DFT results

r2SCAN meta-GGA predicts that KTcF6 (space group P312) has a Tc–F nearest-neighbor distance of 1.88 Å and a K–F nearest-neighbor distance of 2.65 Å.

r2SCAN meta-GGA predicts that Mg14GaSi (space group P-6m2) has a closest Mg–Mg contact distance of 3.06 Å, a Mg–Si nearest-neighbor distance of 3.06 Å and a Mg–Ga nearest-neighbor distance of 3.11 Å.

r2SCAN meta-GGA predicts that B2BiNaO5 (space group C2, No. 5) has a B–O nearest-neighbor distance of 1.37 Å, a Bi–O nearest-neighbor distance of 2.20 Å and a Na–O nearest-neighbor distance of 2.26 Å.

r2SCAN meta-GGA predicts that La2Au4SnGe3 (space group P-4m2) has an Au–Ge nearest-neighbor distance of 2.50 Å, an Au–Sn nearest-neighbor distance of 2.74 Å and a La–Ge nearest-neighbor distance of 3.36 Å.

r2SCAN meta-GGA gives NbVW (space group Imma) a closest V–V contact distance of 2.56 Å, a V–W nearest-neighbor distance of 2.58 Å and a Nb–W nearest-neighbor distance of 3.02 Å.

r2SCAN meta-GGA gives Al2Cu3Pt4 (space group P-3m1, No. 164) a closest Cu–Cu contact distance of 2.49 Å, a Cu–Al nearest-neighbor distance of 2.52 Å, a Pt–Al nearest-neighbor distance of 2.57 Å and a Pt–Cu nearest-neighbor distance of 2.58 Å.

r2SCAN meta-GGA predicts that ordered YGa1.5Al1.5B4O12 (space group P1, No. 1) has a B–O nearest-neighbor distance of 1.36 Å, an Al–O nearest-neighbor distance of 1.87 Å, a Ga–O nearest-neighbor distance of 1.91 Å and an Y–O nearest-neighbor distance of 2.30 Å.

r2SCAN meta-GGA gives AgCsF2 (space group Cmcm, No. 63) an Ag–F nearest-neighbor distance of 2.28 Å and a Cs–F nearest-neighbor distance of 3.01 Å.

r2SCAN meta-GGA predicts that BaCu7Zn5 (space group Imm2, No. 44) has a closest Zn–Zn contact distance of 2.41 Å, a closest Cu–Cu contact distance of 2.47 Å, a Cu–Zn nearest-neighbor distance of 2.53 Å and a Ba–Cu nearest-neighbor distance of 3.20 Å.

r2SCAN meta-GGA gives Au2CaSn (space group P63/mmc, No. 194) an Au–Sn nearest-neighbor distance of 2.87 Å and a Ca–Au nearest-neighbor distance of 3.09 Å.

r2SCAN meta-GGA predicts that GaGeLa (space group P3m1, No. 156) has a Ga–Ge nearest-neighbor distance of 2.53 Å and a La–Ga nearest-neighbor distance of 3.10 Å.

r2SCAN meta-GGA gives BaLa2Zn3 (space group P4/mmm, No. 123) a La–Zn nearest-neighbor distance of 3.22 Å and a Ba–Zn nearest-neighbor distance of 3.55 Å.